{"formula": "In2GaPAs2", "sg": "Pm", "case": "Sn_As center (site 4 of 4), 1 in 8", "xc": "r2SCAN", "substitutional energy [eV]": 1.70}
{"formula": "MgAgSn", "sg": "F-43m", "case": "(110) surface, 13.7 Å film", "xc": "LDA", "vacuum work function [eV]": 4.48}
{"formula": "(110)-oriented MnFe2Ni2 surface", "sg": "P4/mmm", "case": "6.9 Å film", "xc": "MACE-MPA-0 (machine-learned potential)", "surface energy γ [J m-2]": 2.48}
{"formula": "YScN2", "sg": "C2", "xc": "CAM-B3LYP", "calculated largest Eg near the Fermi energy [eV]": 3.808, "calculated HOMO-LUMO energy gap ΔEHL [eV]": 3.808}
{"formula": "(010)-oriented HfTa2C2 surface", "sg": "Immm", "case": "8.6 Å film", "xc": "WC", "vacuum work function [eV]": 3.42}
{"formula": "(001)-oriented TiNiP surface", "sg": "Pnma", "case": "13.7 Å film", "xc": "r2SCAN", "D(E) averaged from about 0.2 eV below to about 0.2 eV above EF [states/eV per atom]": 0.825}
{"formula": "W2P3", "sg": "C2/m", "xc": "PET-OMAD-S (machine-learned potential)", "Voigt–Reuss–Hill shear modulus [GPa]": 95.20, "Hill-averaged Young's modulus [GPa]": 235.0, "Poisson's ratio νH in the Hill approximation": 0.234, "longitudinal wave velocity of the polycrystalline aggregate [km/s]": 5.223, "S-wave velocity of the polycrystalline material [km/s]": 3.078, "θD from the mean sound velocity [K]": 409.7}
{"formula": "InSbSe3", "sg": "Pnma", "case": "(100) surface, 5.0 Å film", "xc": "r2SCAN", "CBM depth below vacuum [eV]": 4.71}
{"formula": "Zr5Si4", "sg": "P63/mcm", "case": "As substituting for Si (13-fold site), 1 in 16", "xc": "r2SCAN", "a-axis lattice constant [Å]": 8.229, "lattice constant c [Å]": 5.643, "⟨d⟩ from the doped site to its 13 NNs [Å]": 3.076, "volumetric strain based on volume per atom [%]": 0.017}
{"formula": "Pb3SnS4", "sg": "Pm", "case": "V_S[0] center (site 4 of 4), 32-atom cell", "xc": "LDA", "calculated HOMO-LUMO energy gap ΔEHL [eV]": 0.000}
{"formula": "(110)-oriented Sr2OTe surface", "sg": "Cmcm", "case": "12.2 Å film", "xc": "TASK", "CBM depth below vacuum [eV]": 0.60}
{"formula": "Ba4Mg5Y", "case": "(110) film, about 12 Å thick (on the ordered crystal's own axes)", "xc": "PBEsol", "D(E) averaged from about 0.2 eV below to about 0.2 eV above EF [states/eV per atom]": 1.158}
{"formula": "(10-10)-oriented Li3YAs2 surface", "sg": "P-3m1", "case": "10.9 Å film", "xc": "HSE06", "calculated band-gap energy [eV]": 0.73}
{"formula": "Sr2Pd4Zn5", "sg": "Fmmm", "case": "Mg_Zn center (site 3 of 3), 1 in 15", "xc": "PBEsol", "D(E) averaged from about 0.4 eV below to about 0.4 eV above EF [states/eV per atom]": 0.364}
{"formula": "TaB (tantalum monoboride)", "sg": "Cmcm", "case": "Zr_Ta center, 1 in 14", "xc": "r2SCAN", "a-axis lattice constant [Å]": 3.289, "b lattice parameter [Å]": 8.733, "lattice constant c [Å]": 3.163, "⟨d⟩ from the doped site to its 7 NNs [Å]": 2.467, "volumetric strain based on volume per atom [%]": 1.166}
{"formula": "MgRuIn2", "sg": "Cmcm", "xc": "SevenNet-0 (machine-learned potential)", "K0 [GPa]": 68}
{"formula": "NaCaIrH6", "sg": "F-43m", "case": "V_H[0] center, 72-atom cell", "xc": "r2SCAN", "remark": "doubtful", "maximum local spin moment [Bohr magnetons]": 0.124}
{"formula": "FeCo14Ge", "sg": "P4/mmm", "case": "neutral Co vacancy (site 2 of 5), 32-atom cell", "xc": "PBEsol+DMFT", "largest lasting magnetic moment of any d shell in the paramagnetic regime [Bohr magnetons]": 1.848, "largest instantaneous d-shell moment m_inst [Bohr magnetons]": 2.402}
{"formula": "Cu2ReCo3Si3", "sg": "Amm2", "xc": "r2SCAN", "calculated band-gap energy [eV]": 0.00}
{"formula": "Y8IrZn2", "sg": "C2/m", "case": "(100) surface, 8.4 Å film", "xc": "HSE06", "D(E) averaged from about 0.2 eV below to about 0.2 eV above EF [states/eV per atom]": 0.845}
{"formula": "Y4Zn4AlPb", "sg": "P4/m", "xc": "PET-OMat-S (machine-learned potential)", "S-wave velocity of the polycrystalline material [km/s]": 2.292, "θD from the mean sound velocity [K]": 268.5}
{"formula": "Cu6Zn", "sg": "R-3", "xc": "WC", "D(E) averaged from about 0.2 eV below to about 0.2 eV above EF [states/eV per atom]": 0.278}
{"formula": "Ti2MnPt2PdAl2", "sg": "P-4m2", "case": "V_Pt[0] center (next to 4 Al, 4 Pd and 4 Ti), 32-atom cell, from the pure elements", "xc": "HSE06", "remark": "doubtful: it includes the strain energy of another functional's geometry", "defect formation energy [eV]": 2.44}
{"formula": "ZrWO4", "sg": "I41/amd", "xc": "r²SCAN+rVV10", "E_f [eV/atom]": -2.65}